rutile germanium oxide, Y dopant on a Ge site, spin-polarized, total moment 2 μB at charge state +1 and 1 μB at charge state 0 by hybrid DFT (HSE06) (remark: the carrier changes its orbital on the way; from an extrapolated curve; such barriers missed their lab check, and real ones can be far lower) -> classical electron capture barrier at charge +1 from the configuration coordinate diagram 1.04 eV, activation barrier for capture of an electron at charge +1, Marcus model 1.36 eV, hole capture barrier E_b (classical, CCD, initial charge state q = 0) 0.23 eV, Marcus-theory energy barrier to hole capture, initial charge 0 0.23 eV
aqueous conversion of [In(C6H18N4)(H2O)2]³⁺ (distorted octahedral, singlet, ligand bound by 4 amine N) to [In(C6H19N4)(OH)(H2O)2]³⁺ (octahedral, singlet, ligand bound by 3 amine N, protonated at amine N), balanced by liquid water; ligand, in any protonation state: triethylenetetramine by PBE0-D3(BJ)/SMD//B3LYP-D4 with no outer waters (remark: not checked against measurements) -> standard Gibbs free energy change at 25 °C 7.9 kJ mol⁻¹
amorphous oxide with a metal composition of In:Ga:Zn = 1:3:2, Zn atom (bonded to 4 O; 3.45 Å from the defect) at interstitial H (charge +1; as a hydroxyl; nearest metals Zn at 2.4 Å, In at 2.5 Å, Zn at 2.6 Å, Ga at 2.8 Å and Zn at 3.5 Å) by DFT (r2SCAN) (remark: not checked against measurements; a learned potential made the glass; without the cell's charged background, about 0.2 eV higher per unit of positive charge; with the core hole its sign may differ) -> initial-state contribution to the Zn 1s binding energy shift from the average over Zn atoms in the defect-free film -0.37 eV, initial-state contribution to the Zn 1s binding energy shift, referenced to the same atom with no defect present 0.06 eV
pristine W(110), band of the antisymmetric C-H stretch of CH3 bonded to Si (2 modes per cell) at the reacting site after the step SiMe3(NMe2) → SiMe3* + NMe2*, 1.1 nm² supercell by r2SCAN+rVV10 (remark: not checked against measurements; the product may have lower forms) -> infrared intensity I_⊥ (per cell, field perpendicular to the surface plane) 3.6 km/mol
cobalt (#194), [1-210]-oriented step edge, as found on vicinal surfaces inclined toward (10-10), on the (10-11) face, 10-fold coordinated Co atom (cutoff 2.92 Å) on the unreconstructed (20-21) vicinal surface, monolayer-high steps, 8.0 Å wide terraces with closely spaced top two planes, PBEsol minimum-energy edge termination with 8-fold coordinated Co as its least coordinated atom by DFT-PBEsol -> displacement Δz from the ideal bulk site along the outward normal of the vicinal surface 0.04 Å, average change from bulk in the lengths of bonds to neighboring atoms -0.1 %, occupied d-band center relative to the Fermi level -2.10 eV, on-site magnetic moment m 1.66 μ_B
NF3/Al(111), clean surface, associative (non-dissociative) adsorption at 0.91 nm⁻² by r2SCAN+rVV10 (remark: at best metastable, as a reacted form is lower in r2SCAN+rVV10) -> ΔΦ -0.13 eV
monoclinic zirconium oxide (#14), In dopant on a Zr site, charge 0, spin 1/2, about C1 symmetry, nucleus: In with 6 O at 2.10 to 2.36 Å, part of the defect, 2.5 Å from the atom with the most spin by hybrid DFT (HSE06) (remark: a lower, rearranged state exists; the isotropic part lacks core polarization) -> A(¹¹⁵In) principal value (smallest in magnitude) -123 MHz, indium-115 hyperfine tensor eigenvalue with the second-largest absolute value -130 MHz, largest-magnitude principal component of the indium-115 hyperfine interaction -131 MHz
regular Si atom (as a self-trapping site) near the interface of SiO2 on Si3N4, 5.4 Å into the amorphous Si3N4 from interface 1, at a site bonded to 4 N, Fermi level at the VBM of amorphous Si3N4 by hybrid DFT (HSE06) (remark: one site in one model; the carrier is trapped on other atoms nearby; not checked against measurements) -> formation energy referenced to the neutral as-built site, charge state -1 3.32 eV
Ti (P63/mmc), dissolved Os by DFT (r2SCAN) (remark: this method missed its lab check on differences between solutes; this route is in doubt) -> equilibrium activation enthalpy of vacancy-assisted diffusion, with its most stable site as the zero of energy 2.99 eV
amorphous InGaZnO4 of low density (5.53 g/cm³), O atom (bonded to 2 Ga and 1 Zn; 3.31 Å from the defect) at an O vacancy holding one H (charge -1; as H on metal; the missing O was bonded to 1 Ga and 2 Zn; nearest metals Zn at 1.2 Å, Zn at 1.8 Å, Ga at 1.9 Å, Zn at 3.3 Å and Ga at 3.8 Å) by DFT (r2SCAN) (remark: such values missed their lab check; a learned potential made the glass; it may ionize in a larger cell; metals trap two of the electrons, and in HSE06 such forms are almost never as stable as charge +1) -> ¹⁷O quadrupolar coupling constant C_Q 4.42 MHz, electric-field-gradient (EFG) asymmetry η 0.48
4H-silicon carbide (#186), Si–Cl complex (Si_C–Cl_C), 4H polytype, charge +1, on the C site with 4 Si at 1.88 to 1.90 Å and the C site with 4 Si at 1.89 Å, atom: C with 4 Si at 1.82 to 1.91 Å, 3.1 Å from the defect by HSE06 ΔSCF on r2SCAN geometries (remark: such values missed their lab check) -> carbon 1s core-electron binding energy minus its value at the same site in the defect-free lattice 0.77 eV, ΔE_B(C 1s) relative to the perfect-crystal C site average 0.74 eV
the reaction AlH3(N(CH3)3)* → AlH3* + N(CH3)3* on Al-terminated Al3Ta(110) precovered with 5.7 I per nm², 1.4 nm² cell by harmonic transition-state theory on rev-vdW-DF2 (remark: this method missed its lab check on clean surfaces' barriers; the surface itself rearranges; the layer rearranges into a higher form than its reference, and a lower one may exist; only an estimate, as no saddle converged; may be too fast, as any rise to the separated fragments isn't counted) -> log10 of the probability of reaction per impinging gas molecule at 300 °C, provided the layer does not block it -0.5
zinc-blende boron nitride, H–Mg complex (H_i–Mg_B), charge +1, spin 1/2, about Cs symmetry, nucleus: B with 4 N at 1.52 to 1.57 Å, 1.52 Å from the atom with the most spin by r2SCAN on HSE06 geometries (remark: probably depends on the cell's size) -> ¹¹B quadrupolar coupling constant C_Q 0.27 MHz, spin density integrated over the atom's Voronoi cell -0.003 electrons
SiO2 on Si0.75Ge0.25(110) strained to Si, Si dangling bond (backed by three Si, a centre of the Pb family) near the interface, 0.7 Å into the Si0.75Ge0.25 from interface 2, total charge 0, reaction: Si-H + H2O → Si-OH + H2 by RPBE + transition-state theory with a kT/h prefactor (remark: one path at one site in one model; the bonds that change differ from those named; the reactants have a lower arrangement; not checked against measurements) -> log10 of the zero-point-energy-corrected forward reaction frequency in Hz (s⁻¹) at 125 °C 1.1, log10 of the zero-point-energy-corrected forward reaction frequency in Hz (s⁻¹) at 400 °C 6.2
CoCp2 adsorbed on α-cristobalite SiO2(101) with 4.9 F per nm², associative (non-dissociative) adsorption at 0.61 nm⁻² by r2SCAN+rVV10 (remark: not checked against measurements) -> E_ad (negative values indicate attraction to the surface) -0.47 eV
pristine Mo(110), band of the umbrella of CH3 bonded to Mo and Si (mixed with the antisymmetric deformation of CH3 bonded to Mo and Si; 3 modes per cell) at the reacting site before the step Cl* + SiMe3* → SiMe3Cl (earlier: SiMe3Cl dissociates at its bond to Cl), 1.1 nm² supercell by r2SCAN+rVV10 (remark: such values missed their lab check in r2SCAN+rVV10) -> minimum harmonic wavenumber among the band's modes 1316 cm⁻¹, harmonic frequency ω of the band's highest-frequency mode 1342 cm⁻¹
uncovered (100) face of Si0.5Ge0.5, reconstructed into asymmetric dimers with primitive (2×2) periodicity, surface Si atom (bonded to 3 Ge, and to C of the adsorbate; 0.4 Å below the adsorbate-free surface's top heavy atom) beside reacted AlMe2(OiPr) (split into C4H10AlO (on Ge and Si) and CH3 (on Si)), surface coverage 0.82 nm⁻² by PBEsol ΔSCF on r2SCAN+rVV10 geometries (remark: its lab check passed, but had no case like this; one random arrangement of the alloy; other products may be lower) -> Si 2p3/2 binding energy (referenced to the vacuum level of the adsorbate-free surface, calibrated to one measured line) 104.46 eV, XPS chemical shift of Si 2p3/2 from the substrate component 0.17 eV
the gas-phase protolysis PtF6 + H2O2 → Pt(OOH)F5 + HF by PBE0-D3(BJ)//ωB97X-D3(BJ) (remark: the same calculation in ωB97M-V missed its lab check on activation energies; strong spin-orbit coupling is left out) -> activation enthalpy at 298 K relative to the separated reactants on the triplet surface -90.4 kJ mol⁻¹
monoclinic HfO2 (P21/c), Ti on Hf's site next to interstitial Li, net spin 0 μB at charge +1 and 1 μB at charge 0 by HISS -> ΔQ (+1/0) 2.43 amu^½ Å, largest single-atom relaxation between charge states +1 and 0 0.16 Å
amorphous oxide with a metal composition of In:Ga:Zn = 2:1:3, In atom (neighbours O at 1.98, 2.05 and 2.06 Å; nearest metal Ga at 3.29 Å; 2.38 Å from the defect) at an O vacancy (charge +2; the missing O was bonded to 2 In and 2 Zn; nearest metals In at 2.4 Å, In at 2.4 Å, Zn at 2.6 Å, Zn at 3.4 Å and Zn at 3.5 Å) by HSE06 ΔSCF on r2SCAN geometries (remark: not checked against measurements; a learned potential made the glass; without the cell's charged background, about 0.2 eV higher per unit of positive charge) -> In 3d chemical shift in binding energy, referenced to the average of all In sites in the defect-free film 1.46 eV
gas-phase dissociation Ti(C5Me5)H3 → TiH3 + C5Me5 by PBE0-D3(BJ)//ωB97X-D3(BJ) (remark: not checked against measurements) -> ΔE_diss(0 K) 3.83 eV
clean Ge(100)-p(2×2) buckled-dimer surface after addition of 4.7 HF per nm², recoil ejection of H from the surface, outward normal impulse on the hydrogen atom, bound to 1 surface germanium atom and recessed 0.16 Å from the highest atom, 1.28 nm² simulation cell at 0 K by r2SCAN molecular dynamics (remark: not checked against measurements) -> estimated kinetic energy remaining in the outward motion of H once free of the surface, given a recoil of 3.387 eV 0.08 eV, estimated kinetic energy remaining in the outward motion of H once free of the surface, given a recoil of 4.893 eV 1.60 eV
an O vacancy in a stack of amorphous Al2O3 between TiN(001) electrodes, 2.2 Å from the electrode's outer plane at interface 1, at a site bonded to 3 Al + 1 Ti, 8.6×10¹³ per cm² by DFT-PBEsol (remark: one site in one model; includes a wider rearrangement of the stack; not checked against measurements) -> E(O in the electrode on an inner N site, that N displaced towards or into the interface) − E(O at this site) 5.97 eV
amorphous oxide with a metal composition of In:Ga:Zn = 1:4:1, O atom (bonded to 3 Ga; 3.54 Å from the defect) at interstitial H (charge -1; as a hydroxyl; nearest metals Zn at 2.4 Å, Ga at 2.5 Å, Zn at 2.6 Å, Ga at 2.6 Å and In at 3.1 Å) by DFT (r2SCAN) (remark: such values missed their lab check; a learned potential made the glass; metals trap two of the electrons, and in HSE06 such forms are almost never as stable as charge +1; includes a lasting rearrangement of the glass) -> ¹⁷O quadrupolar coupling constant C_Q 6.16 MHz, electric-field-gradient (EFG) asymmetry η 0.18
bare WC(0001), ending in W, ordered monolayer of the phosphonic acid C10H6F17O3P (R-PO(OH)2 → RPO3H* + ½ H2, R = 1H,1H,2H,2H-perfluorodecyl), surface density 2.73 molecules per nm², 1 in each cell by optB88-vdW on rev-vdW-DF2 geometries (remark: not checked against measurements) -> energy change per molecule on reaction of the gas with the uncoated surface (negative if energy is released) -3.78 eV
clean (001) surface of germanium with 2×1 periodicity, reaction AsH3(g) → AsH2* + H* (dissociative adsorption; AsH2 goes to the Ge atom and H to the P atom) at the two atoms of one dimer (bare Ge and bare P), surface cell area 2.56 nm² by r2SCAN+rVV10 (remark: the adsorbed state is at another site) -> zero-point correction to E_a from the adsorbed state -0.09 eV, change in zero-point energy on adsorption, before reaction 0.06 eV
alpha-Si3N4 (P31c), Ce on Si's site, on the 6c site with 4 N neighbours at a mean 1.74 Å, in the growth that favours it most, with chemical potentials relative to the elements of -3.1 eV for Ce and -1.6 eV for Si by r2SCAN with HSE06 band edges (remark: not converged with the cell's size; not checked against measurements) -> charge-state +2 formation energy (E_F at the VB maximum) 2.02 eV, charge-state +1 formation energy (E_F at the VB maximum) 2.83 eV
HfO2 in the orthorhombic Pbcn structure with 3.12% Sr and 6.25% Ta substitution on the cation sublattice, no applied stress, one SQS realization with cell contents Hf29Ta2SrO64 by r2SCAN+rVV10 (remark: not checked against measurements) -> pseudocubic lattice parameter, shortest axis 4.915 Å, pseudocubic lattice parameter b_pc, with a_pc ≤ b_pc ≤ c_pc 5.205 Å, longest pseudocubic lattice constant 5.711 Å
formation of Ta(NH2)I2* and HI* from Ta(NH2)I3* and H* on the nitrogen-terminated (10-11) facet of ε-TaN by RPBE//rev-vdW-DF2 (remark: the path's real top is probably higher; only an estimate, as no saddle converged) -> E_TS − E_IS, with the reactants adsorbed separately as the initial state 1.94 eV
bare Ir(111) surface, C atom (bonded to H, 2 C and Ir; one of 5 alike) of intact adsorbed (1,5-cyclooctadiene)(ethylcyclopentadienyl)iridium, surface coverage 0.63 nm⁻² by PBEsol ΔSCF on r2SCAN+rVV10 geometries (remark: its lab check passed, but had no case like this; partly dissociated, with a bond stretched by over 18%) -> binding energy of the C 1s photoemission line (zero at the Fermi level, calibrated using one measured line) 283.64 eV
gallium(III) arsenide, S–O complex (S_As–O_As), charge state +1, total spin 1/2, point group approx. Cs by r2SCAN on HSE06 geometries (remark: this charge is never the stable one) -> total net spin on arsenic atoms 0.30 electrons, total net spin on gallium atoms 0.56 electrons, total net spin on oxygen atoms 0.08 electrons, total net spin on sulfur atoms 0.06 electrons
the reaction CH3CH2OH* → CH3CH2O* + H* on Ru(0001) precovered with 1.3 cod per nm², 1.59 nm² cell, cod: 1,5-cyclooctadiene by r2SCAN+rVV10//rev-vdW-DF2 (remark: not checked against measurements) -> reaction energy with each species adsorbed separately -0.83 eV